Simulation summary

We ran transition-state theory on r2SCAN+rVV10 on the reaction AsH3(g) → AsH2* + H* (dissociative adsorption) at the two atoms of the upper terrace's last dimer (bare Si and bare Si) on otherwise H-covered Si(001)-2×1 with rebonded SB steps (4.73 nm² cell) (remark: this method missed its lab check on barriers) and found that its log10(k/s⁻¹) from the adsorbed state at 800 °C is 10.9 and its log10(k/s⁻¹) from the adsorbed state at 1000 °C is 11.2.
When gaseous BO(OH) (name: hydroxooxoboron) is calculated with binary-encounter-Bethe (BEB) theory on Hartree-Fock orbitals with an ωB97M-V threshold (remark: not checked against measurements), the total electron impact ionisation cross-section at 200 eV is 3.87 Å², the total electron impact ionisation cross-section at 500 eV is 2.44 Å² and the total electron impact ionisation cross-section at 1000 eV is 1.52 Å².
We ran B2GP-PLYP-D3(BJ)//ωB97X-D3(BJ) on the gas-phase dissociative electron attachment e⁻ + Mo(iPrCp)2 → Mo(iPrCp) + iPrCp⁻ (remark: not checked against measurements) and found that its thermochemical threshold at 0 K is 4.08 eV.
We ran PBE0-D3(BJ) on r2SCAN+rVV10 geometries on one Ar atom in a-SiBCN containing 8 at.% H (Si$_{28}$B$_{24}$N$_{54}$C$_8$H$_{10}$ cell) (remark: not checked against measurements; the glass is a bond-switching model; in some cells counted from a lower form of the glass) and found that its median diffusion barrier over 5 cells (highest point on the lowest-barrier path through the glass, relative to the lowest-energy site) is 1.69 eV.
When the attack of H$_3$PO$_4$(aq) that breaks the Si–N bond of Si(NH$_2$)$_2$F-NHSiH$_3$ (a cluster representing silicon nitride) (1 further explicit water, etchant at 1 mol/L, associative path) is calculated with ωB97M-V/SMD//B3LYP-D4 (remark: this method missed its lab check; probably overstates the barrier, as another protonated group would leave first; ωB97M-V's Si-N barriers are far below those from measured etch rates), the gas-phase ΔE$_{el}$ part of the activation Gibbs energy at 25 °C is 51.1 kJ mol⁻¹, the ΔΔG‡_solv (continuum model, 25 °C) is -27.9 kJ mol⁻¹, the zero-point correction to the Gibbs free energy barrier at 25 °C is 0.0 kJ mol⁻¹, the finite-temperature enthalpy correction to the Gibbs free energy barrier (without ZPVE) at 25 °C is -2.3 kJ mol⁻¹ and the −TΔS‡ at 25 °C is 7.3 kJ mol⁻¹.
We ran r2SCAN on r2SCAN+rVV10 geometries on a free-standing (111) film of 5 cation layers cut from cubic P-43m HfO2 (at +3% biaxial strain, bare, held to its symmetry) (remark: not checked against measurements) and found that its energy of the corresponding bulk at the same strain with respect to unstrained monoclinic (P21/c) bulk is 217.7 meV per cation.
We ran rev-vdW-DF2 on dissociation of adsorbed SiH$_4$ into SiH$_3$* and H* on Si-terminated TaSi$_2$(10$\bar{1}$2) (remark: not checked against measurements) and found that its surface reaction energy ΔE, each adsorbate in its own cell is -0.43 eV.
We ran ωB97X-D3(BJ) on gaseous SnMe3Et (name: ethyltrimethyltin) and found that its zero-point energy E$_{ZP}$ is 4.724 eV.
We ran DD-RSH-CAM on a Mo interstitial defect ($\mathrm{Mo_{i}}$) in greenockite (CdS) (remark: a lower state may be missing; this method missed its lab check on levels) and found that its zero-phonon line (ZPL) for hole capture at q = +2 is 1.50 eV, its Franck–Condon relaxation energy on hole trapping by the +2 charge state is 0.95 eV, its average phonon energy for hole capture in charge state +2 is 24 meV, its lower bound on the Huang–Rhys factor S for hole capture in charge state +2 is 39.0, its classical activation energy for non-radiative capture of a hole by the defect with charge +2 is 0.08 eV and its free-to-bound emission peak (radiative hole capture, initial q = +2) is 0.56 eV.
When the formation of one Al adatom and one surface-bound acac ligand from Al(acac) adsorbed on Mo(321) (acac: acetylacetonate) is calculated with rev-vdW-DF2 (remark: the saddle has no imaginary mode on a rigid slab; DFT didn't follow the whole path), the d$_{TS}$(Al-O), breaking bond is 2.03 Å, the Bader charge on the adsorbate in the transition state (net) is -0.88 e and the zero-point energy correction to the forward activation energy is -0.07 eV.
When RhAl(110) slab with Al/Rh termination carrying adsorbed Al(CH$_3$CH(CH$_2$)CH$_3$)3 is calculated with detailed balance with unit sticking on optB88-vdW//rev-vdW-DF2 (remark: the same calculation in rev-vdW-DF2 missed its lab check on binding energies; some starts fell apart, so it may be short-lived), the log10 k$_{des}$(200 °C) in s⁻¹ is 0.0, the log10 k$_{des}$(300 °C) in s⁻¹ is 3.4 and the log10 k$_{des}$(400 °C) in s⁻¹ is 5.7.
When the conversion of adsorbed CH$_3$CHC(O)CHCCHCHCH and adsorbed oxygen into adsorbed CH$_3$CHC(O)CHCCHCHC and adsorbed OH on Ru(0001) is calculated with rev-vdW-DF2 (remark: not checked against measurements), the surface reaction energy ΔE, each adsorbate in its own cell is 0.40 eV.
We ran rev-vdW-DF2 on an ordered monolayer of the thiol C10H5F17S (R-SH → RS* + ½ H2, R = 1H,1H,2H,2H-perfluorodecyl) on clean Au(111) (3.43 × 10¹⁴ molecules/cm², 1 per cell) (remark: this kind of calculation missed its lab check; without the metal adatoms that real thiolates bind; such tilts were far too large; without the herringbone reconstruction) and found that its angle between the chain axis and the surface normal is 33 deg.
We ran PBEsol on Ti on In's site in zinc-blende InP (space group F-43m) (charge +1) and found that its isotropic on-site force constant of Ti is 12.1 eV/Å².
We ran rev-vdW-DF2 on the (310) surface plane of Cu-Al compound CuAl$_2$ (space group I4/mcm, tetragonal) (outer planes as cut: Al/Al/Al/Al at depths of 0.0/0.1/1.3/1.4 Å, axes: 6.0 × 6.0 × 4.9 Å) (remark: not checked against measurements) and found that its surface energy σ (at mid-range chemical potentials) is 1.3 J/m^2, its surface energy σ (Al-poor limit) is 1.3 J/m^2 and its surface energy σ (Al-rich limit) is 1.2 J/m^2.
When the reaction O-H* + SiH2(NEt2)2 → O-SiH2(NEt2)* + HNEt2 (SiH2(NEt2)2 = bis(diethylamino)silane) at a full inhibitor layer of (dimethylamino)trimethylsilane (bound by SiMe3(NMe2) + H* → SiC3H9* + C2H7N; 0.7 per nm²) on methylated amorphous SiO2 (a model of SiOCH), with 2.8 Si-CH3 and 1.4 OH per nm² (1.45 nm² cell) is calculated with optB88-vdW//r2SCAN+rVV10 (remark: not checked against measurements; one patch of a glass that a learned potential made; the by-product is still bonded; the slab may have a lower form), the reaction energy ΔE$_r$ from isolated reactants to the intermediate before by-product release is -1.01 eV.
When the reaction SiH3SiHSiH3* → SiH3SiH* + SiH3* on Si/Ti-terminated C54-TiSi2(131) (axes a < b < c) is calculated with optB88-vdW//rev-vdW-DF2 (remark: not checked against measurements; an adsorbate has partly split), the surface reaction energy ΔE, each adsorbate in its own cell is -0.72 eV.
When the gas-phase ligand exchange Ru(C2H5)Cp(CO)2 + SiH2Cl2 → RuCpCl(CO)2 + SiH2ClCH2CH3 is calculated with ωB97X-D3(BJ), the entropy of reaction at 298 K and 1 bar is 16.1 J/(mol K) and the zero-point energy correction to the reaction enthalpy is -1.4 kJ mol⁻¹.
We ran LAK on the La_Ti substitutional defect in the TiN(001)/m-HfO$_2$(010)/TiN(001) heterostructure (1.0 Å from the outermost atomic plane of the electrode at interface 1, coordinated by 5 N and 1 O, 9.4×10¹³ cm⁻²) (remark: one site in one model) and found that its atoms-in-molecules (AIM) net charge on the lanthanum atom is 1.98 e.
When the ligand dissociation step AlH$_2$(Me-amd)(ad) → AlH$_2$(ad) + Me-amd(ad) on the Al/Ir-terminated (110) face of IrAl (Me-amd: N,N'-dimethylacetamidinate) is calculated with harmonic transition-state theory on rev-vdW-DF2 (remark: this method missed its lab check on barriers; a bond is so stretched that an adsorbate may be little more than its pieces; the barrier may be far too high, as the path may not begin at the reactant's lowest pose; DFT didn't follow the whole path), the log10(k$_f$/s⁻¹) at 200 °C is -8.5, the log10(k$_f$/s⁻¹) at 300 °C is -5.3, the log10(k$_f$/s⁻¹) at 400 °C is -3.0 and the log10 of the site-normalized backward rate constant in s⁻¹ at unit coverages, 300 °C is 4.7.
When gaseous PdF2 (name: palladium difluoride) is calculated with ωB97M-V//ωB97X-D3(BJ) (remark: a ground state's spin is unsure), the GS spin multiplicity is 3.
We ran transition-state theory on r2SCAN+rVV10 on the reaction BuPO3H2 → O2P(OH)Bu* + H* (by O-H scission; BuPO3H2 = butylphosphonic acid) on a-Ta$_2$O$_5$ with an OH site density of 4.7 sites/nm² (cell footprint 1.27 nm², gas pressure set to 10 Pa) (remark: this method missed its lab check on sticking probabilities; one patch of a glass that a learned potential made; the product can fall back, so it assumes a further step that takes 1 s; the slab has a lower form; with estimated vibrations) and found that its log10 of the net rate per site in s⁻¹ at 150 °C, ignoring competing reactions is -3.4, its log10 of the net rate per site in s⁻¹ at 250 °C, ignoring competing reactions is -2.7, its log10 of the net rate per site in s⁻¹ at 350 °C, ignoring competing reactions is -2.2 and its log10 of the net rate per site in s⁻¹ at 450 °C, ignoring competing reactions is -3.1.
When an unsupported (110) nanosheet comprising 8 cationic layers of orthorhombic Pca21-Hf$_{0.5}$Zr$_{0.5}$O$_2$ (c-axis polarization, plane-by-plane Hf/Zr alternation, top and bottom each with 1 NH in place of O per 37 Å² cell) is calculated with r2SCAN+rVV10 (remark: not checked against measurements), the mean d(M–NH) for surface NH bonded to 3 cations is 2.25 Å, the mean Bader charge of surface μ_3-NH is -1.20 e, the mean surface M–(μ_2-O) bond distance is 2.01 Å, the average net atomic charge (Bader) of surface oxygen with 2 cation neighbors is -1.27 e, the mean surface M–(μ_3-O) bond distance is 2.09 Å and the average net atomic charge (Bader) of surface oxygen with 3 cation neighbors is -1.32 e.
We ran RPBE on rescaled r2SCAN geometries on a free-standing 1.42 nm thick (111) film of Al3Sc (space group Pm-3m) (6 atomic layers, 300 K, current along [1-21]) (remark: not checked against measurements) and found that its ballistic conductance per width G/W at -0.2 eV relative to the Fermi level is 8.53 G₀/nm, its ballistic conductance per width G/W at -0.1 eV relative to the Fermi level is 7.58 G₀/nm, its ballistic conductance per width G/W at +0.1 eV relative to the Fermi level is 6.94 G₀/nm and its ballistic conductance per width G/W at +0.2 eV relative to the Fermi level is 6.48 G₀/nm.